Computed values

| Crystal | Symmetry | Case | Method | Remark | Result |
|---|---|---|---|---|---|
| t-phase (P42/nmc) Hf0.5Zr0.5O2 with Y and Ge dopants on 6.25% and 3.12% of the cation sites and compensating vacancies on 1.56% of the O sublattice | - | 0 GPa, Zr15Hf14Y2GeO63 quasirandom supercell, single configuration | r2SCAN+rVV10 | - | volume per cation 33.32 Å³ |
| α-quartz silica | P3221 | V_{O}–V_{O} complex, charge +1, spin 1/2, about C1 symmetry, nucleus: Si with 4 O at 1.61 to 1.62 Å, 3.07 Å from the atom with the most spin | r2SCAN on HSE06 geometries | this charge is never the stable one | spin density integrated over the atom's Voronoi cell 0.007 electrons |
| thermal ALD of Ru on Ru(10-15) from Ru(EtCp)2, then H2O | - | doses: 10 Pa for 2 s then 100 Pa for 10 s, with 5 s purges | a mean-field microkinetic model on rev-vdW-DF2 (worse than guessing on published processes) | this model missed its lab check; every site acts as a step edge in the model; the precursor already loosens a ligand as it lands; the model has no sink for the precursor's carbon, so any that stays limits growth; no growth of Ru; that may be false, as this functional puts deposition too far uphill | net Ru atom uptake per ALD cycle at 100 °C 0.00 atoms/nm² |
| amorphous SiO2 sandwiched between TaN(001) electrodes with 4.0 additional O atoms/nm² | - | O atom (bonded to 1 Si at 1.61 Å and 1 Ta at 2.02 Å with an angle of 132°; 2.1 Å into the amorphous SiO2 from the electrode's outer plane) in a stack | r2SCAN ΔSCF | atoms' shifts narrowly missed their lab check; one small model of the interface; the shift's zero is unsure by a few tenths of an eV | core-level shift (CLS) of O 1s from its mean binding energy in amorphous SiO2 between 3 and 5.5 Å from the metal -1.57 eV |